DFT results

Task: estimate the r²SCAN ΔSCF on r²SCAN+rVV10 geometries result for a surface W atom (bonded to 10 W, and to O and S of the adsorbate; 0.1 Å above the adsorbate-free surface's top heavy atom) beside reacted SOCl2 (split into S (on W), O (on W) and 2 × Cl (on W)) on bare W(110) surface (adsorbed at a surface density of 0.88 × 10¹⁴ per cm²) (remark: its lab check passed, but had no case like this; other products may be lower).
Answer: W 4f7/2 core-level binding energy (CLBE, Fermi-level reference, aligned to one measured peak) 31.68 eV, XPS chemical shift of W 4f7/2 from the substrate component 0.29 eV, initial-state contribution to the W 4f7/2 core-level shift relative to the substrate peak 0.47 eV and core-hole screening contribution to the W 4f7/2 BE shift relative to the substrate signal -0.18 eV